First-principles data

DFT (PBEsol) predicts that BaSrBiCl (No. 123) has a unit-cell edge length a of 4.667 Å, a c-axis length of 6.723 Å, a calculated density of 5.323 g cm⁻³, a nearest-neighbor distance averaged over all atoms of 3.300 Å and a shortest interatomic distance of 3.300 Å.